Calculated properties

Formula; Symmetry; Case; Functional; Remark; Result
SiO2(101) (α-cristobalite) terminated by 2.4 OH and 2.4 trimethylsilyloxy groups per nm²; -; band of the Si-C stretch of CH3 bonded to Si (one mode per cell) at the reacting site after the step O-H* + HfCl4 → O-HfCl3* + HCl, lateral cell size 1.6 nm²; PBEsol; "one of several forms of this termination; the product may have lower forms"; bond length averaged over the stretching bonds 1.872 Å
interstitial Rh atom in sp²-bonded a-BN; -; q = +1, midgap Fermi level, mean over the most stable site in each supercell; HSE06 on r2SCAN geometries; "not checked against measurements; the glass is a bond-switching model; the guest binds to a flaw of the glass in some cells; the glass settled further in some cells"; insertion energy relative to an isolated Rh atom -3.39 eV
a-In-Ga-O (cation ratio In:Ga = 1:2); -; O atom (bonded to 3 In at 2.10 to 2.16 Å), undefected host, quenched structure no. 5; r2SCAN; "such values missed their lab check; a learned potential made the glass"; "electric quadrupole coupling constant C_Q of the O-17 nucleus 5.25 MHz; EFG tensor asymmetry 0.22"
solid Al2(NHtBu)2Cl4; -; P21/c molecular solid, 2 f.u. in each primitive cell, hypothetical packing borrowed from the analogous gallium compound; rev-vdW-DF2; "this method missed its lab check on differences between like compounds; melting and decomposition are ignored; this method overstates metal-organics' vapor pressures, on average over tenfold; a very soft mode may overstate the entropy and pressure; this functional's sublimation energies depend on the pseudopotentials"; log₁₀[p_vap(100 °C)/Pa] 0.3
one oxygen atom on suspended defect-free monolayer 1H-WSe2; -; -; HSE06-D3(BJ) on r2SCAN+rVV10 geometries; "r2SCAN+rVV10 missed the one such barrier measured; a lower site may be missing; the highest hop lies on one face, not in the crossing; partly strain, at r2SCAN+rVV10's lattice constant"; barrier to pass through the sheet from its deepest site 2.27 eV
oxidative addition reaction RuCl4 + HI → RuHCl4I in the gas phase; -; -; ωB97X-D3(BJ); a ground state's spin is unsure; Hirshfeld charge q_Ru in reactant 1 0.51 e
m-HfO2; -; C_{O}–V_{O}, at O sites with 4 Hf neighbors (average 2.20 Å) and 3 Hf neighbors (average 2.08 Å), spin moment 0 μB in the 0 charge state and 1 μB in the -1 charge state; HSE06; such energies were too low in their lab check; "vertical emission energy for radiative electron capture at charge state 0 0.15 eV; vertical photoionization energy for electron emission from charge state -1 2.26 eV"
hexagonal MoP; P-6m2, hexagonal; freestanding 1.66-nm-diameter nanowire oriented along the [10-10] direction, 84 atoms/cell, cell formula Mo42P42; PBEsol on rescaled r2SCAN geometries; functionals differ widely on its moments; max. site magnetic moment 0.00 μ_B
a-In-Ga-O (cation ratio In:Ga = 1:5); -; "In atom (bonded to 5 O; 3.54 Å from the defect) at interstitial H (charge -1; as a hydroxyl; nearest metals Ga at 2.3 Å, Ga at 2.7 Å, Ga at 2.7 Å, Ga at 2.7 Å and In at 2.8 Å)"; r2SCAN; "such values missed their lab check, which had only other elements; a learned potential made the glass; metals trap two of the electrons, and in HSE06 such forms are almost never as stable as charge +1; includes a lasting rearrangement of the glass"; "C_Q(¹¹⁵In) -203 MHz; EFG tensor asymmetry 0.60"
perovskite SrTiO3 with 2 Ba for Sr and 2 Zr for Ti in 8 formula units; -; one quasi-random cell, stress-free, space group Cc, pseudocubic axes a ≤ b ≤ c; PBEsol on r2SCAN+rVV10 geometries; not checked against measurements; "average Born effective charge of Ba along the a axis 2.70 e; mean Born effective charge Z*bb of Ba 2.70 e; mean Ba Born charge Z* parallel to the c axis 2.76 e; average Born effective charge of Sr along the a axis 2.57 e; mean Born effective charge Z*bb of Sr 2.57 e; mean Sr Born charge Z* parallel to the c axis 2.55 e"
fragmentation of surface-bound AlCp(CH3CH(CH2)CH3)2 into Al(CH3CH(CH2)CH3)2 and cyclopentadienyl adsorbates on the aluminum/cobalt-terminated (110) facet of CoAl; -; -; r2SCAN+rVV10//rev-vdW-DF2; "the same calculation in rev-vdW-DF2 missed its lab check; an adsorbate's ring lies on the surface, and has nearly left its metal; the energy of spin polarization is rev-vdW-DF2's; the barrier may be too low, as DFT didn't follow the whole path; the slab's lower magnetic state isn't used"; barrier height from the adsorbed reactant to the transition state 0.76 eV
SiH3SiH2 adsorbed on Si-terminated tetragonal WSi2(112) precovered with 4.8 CH3 per nm²; -; 1.24 nm² cell; RPBE//rev-vdW-DF2; "the same calculation in rev-vdW-DF2 missed its lab check on clean surfaces; the layer rearranges into a higher form than its reference, and a lower one may exist"; "E_form using SiH4 gas and H2 gas as references 1.58 eV; change in adsorption energy relative to the clean surface (positive = weaker binding) 1.99 eV"
gas-phase reaction MoOCl4 + Si(CH3)(OSiH3)3 → Mo(OSi(OSiH3)3)(CH3)Cl4; -; "second reactant: a molecular model of a methyl; surface modeled: a low-k organosilicate"; PBE0-D3(BJ)//ωB97X-D3(BJ) (ωB97X-V for some structures); "not checked against measurements; a lower saddle may exist"; enthalpy of activation at 298 K (singlet pathway, from separated reactants) 202.0 kJ mol⁻¹
normal Hf-O bond in the near-interface region of HfO2 on GaAs(110); -; 1.8 Å into the amorphous HfO2 from interface 1, the upper (110) face of GaAs against HfO2, total charge 0, reaction: Hf-O + H2 → Hf-H + H-O; HSE06 + transition-state theory with a kT/h prefactor; "one path at one site in one model; the products have a lower arrangement; not checked against measurements"; "log10(k_rev/s⁻¹) with zero-point energy correction at 125 °C 10.5; log10(k_rev/s⁻¹) with zero-point energy correction at 400 °C 11.7"
Ti5Si3(0001) slab with one Zr atom substituted at the Ti site 1.1 Å below its Si/Ti-terminated surface; -; -; rev-vdW-DF2; this method missed its lab check on pure metals; "Zr_Ti defect formation energy with chemical potentials from solid Zr and solid Ti 0.28 eV; E_segr from a like site at 3.8 Å depth to this site (negative if exothermic) -0.41 eV"
adsorbate-free β-Si3N4(0001); -; "C atom (in C8H12Pt; bonded to H, 2 C and Pt) of reacted Pt(MeCp)Me3 (split into C9H15Pt (on N and Si) and H (on N)), θ = 0.67 nm⁻²"; r2SCAN ΔSCF on r2SCAN+rVV10 geometries; "not checked against measurements; the surface is metastable, as it has a lower form; other products may be lower"; initial-state part of the C 1s shift (relative to C bonded to H, 2 C and Pt in gaseous Pt(MeCp)Me3, a mean over 2 such atoms) 2.24 eV